Simulation summary

With r²SCAN, we obtain for Mn2C in I41/amd a shear modulus of elasticity of 79 GPa and an elastic modulus (E) of 191 GPa. Calculations on K2HfTe3 in C2/m with r²SCAN+rVV10 yield a shear modulus of elasticity of 18 GPa and an elastic modulus (E) of 44 GPa. Calculations on TlHf2N3 in P-3m1 with r²SCAN yield a shear modulus of elasticity of 72 GPa and an elastic modulus (E) of 185 GPa. With r²SCAN, we obtain for Hf1 Mo1 N5 Si2 in R3m a shear modulus of elasticity of 87 GPa and an elastic modulus (E) of 206 GPa.